With PBEsol, we obtain for VNb2TaO8 (P2/m) (biaxially strained by -1.5% in the (100) plane, cell otherwise fixed) a magnetic moment of 0.19 μ_B/atom. Calculations on HfCoSi (F-43m) with LDA yield a magnetic moment of 0.13 μ_B/atom. With LDA, we obtain for CoCu (Cmmm) (external pressure of 10 GPa) a magnetic moment of 0.81 μ_B/atom. With PBEsol, we obtain for RuCo (P3m1) a magnetic moment of 0.58 μ_B/atom.